DFT results

According to HSE, Ba5SrTa2N6 (Amm2) (remark: doubtful: the cell and its end members may not have kept one structure) has an energy of mixing ΔE_mix (reference states: Sr₃TaN₃ and Ba₃TaN₃, both in space group Cmcm) of 13.17 meV/atom.
At the r²SCAN level, Ba1 N3 Sr2 Ta1 (#38) shows an energy of mixing ΔE_mix (reference states: Sr₃TaN₃ and Ba₃TaN₃, both in space group Cmcm) of 23.43 meV/atom.